Simulation summary

Ac2MnSnO6 [C2/m] was studied in r2SCAN+U shifted to the HSE06 gap, where its onset of direct absorption at 1 per μm equals 4.12 eV, its calculated onset above band gap equals 1.10 eV, its onset of direct absorption at 10 per μm equals 4.85 eV, its direct absorption at 589 nm equals 0.00 per μm and its efficiency of an ideal solar cell 0.5 μm thick by direct absorption equals 0.4 %.
KU(BO$_3$)$_2$ [R-3] was studied in r2SCAN+U shifted to the HSE06 gap, where its onset of direct absorption at 1 per μm equals 5.05 eV, its calculated onset above band gap equals 1.20 eV, its onset of direct absorption at 10 per μm equals 5.18 eV, its direct absorption at 589 nm equals 0.00 per μm and its efficiency of an ideal solar cell 0.5 μm thick by direct absorption equals 0.0 %.
KTl2InBr6 [R-3] was studied in r2SCAN+rVV10 shifted to the HSE06 gap, where its onset of direct absorption at 1 per μm equals 3.88 eV, its calculated onset above band gap equals 0.19 eV, its onset of direct absorption at 10 per μm equals 4.15 eV, its direct absorption at 589 nm equals 0.00 per μm and its efficiency of an ideal solar cell 0.5 μm thick by direct absorption equals 0.1 %.
ordered Sn$_{0.5}$Ge$_{0.5}$F$_3$ [C2/c] was studied in r2SCAN shifted to the HSE06 gap, where its onset of direct absorption at 1 per μm equals 5.91 eV, its calculated onset above band gap equals 0.05 eV, its onset of direct absorption at 10 per μm equals 6.13 eV, its direct absorption at 589 nm equals 0.00 per μm and its efficiency of an ideal solar cell 0.5 μm thick by direct absorption equals 0.0 %.
Within r2SCAN+U+rVV10 shifted to the HSE06 gap, Mn$_3$GeBr$_8$ [R-3m] is found to have an onset of direct absorption at 1 per μm of 4.08 eV, a calculated onset above band gap of 0.29 eV, an onset of direct absorption at 10 per μm of 4.23 eV, a direct absorption at 589 nm of 0.00 per μm and an efficiency of an ideal solar cell 0.5 μm thick by direct absorption of 0.0 %.
Within r2SCAN+rVV10 shifted to the HSE06 gap, C$_{12}$H$_9$ClN$_4$OS [P-1] is found to have an onset of direct absorption at 1 per μm of 3.13 eV, a calculated onset above band gap of 0.03 eV, an onset of direct absorption at 10 per μm of 3.70 eV, a direct absorption at 589 nm of 0.00 per μm and an efficiency of an ideal solar cell 0.5 μm thick by direct absorption of 2.0 %.
Ba3LaYS6 [R-3c] was studied in r2SCAN+rVV10 shifted to the HSE06 gap, where its onset of direct absorption at 1 per μm equals 3.15 eV, its calculated onset above band gap equals 0.03 eV, its onset of direct absorption at 10 per μm equals 3.33 eV, its direct absorption at 589 nm equals 0.00 per μm and its efficiency of an ideal solar cell 0.5 μm thick by direct absorption equals 3.0 %.
Within r2SCAN+rVV10 shifted to the HSE06 gap, SbF$_5$ [I4/m] is found to have an onset of direct absorption at 1 per μm of 6.61 eV, a calculated onset above band gap of 0.36 eV, an onset of direct absorption at 10 per μm of 6.93 eV, a direct absorption at 589 nm of 0.00 per μm and an efficiency of an ideal solar cell 0.5 μm thick by direct absorption of 0.0 %.